DFT results

compound	space group	method	result
Ta5Fe4Ru	P4/mmm	DFT (r2SCAN)	DOS at the Fermi level (SOC included) 0.58 per eV per atom; atomisation energy per atom including spin-orbit effects 6.35 eV atom⁻¹
K3PaBr6	P21/c	hybrid DFT (HSE06)	theoretical minimum direct energy gap 1.72 eV
MgCoSn	P4/nmm	DFT (r2SCAN)	DOS at the Fermi level (SOC included) 0.42 per eV per atom
Sr3Ce2HfAs6	C2/m	r2SCAN+rVV10	average volume per atom 27 Å^3/atom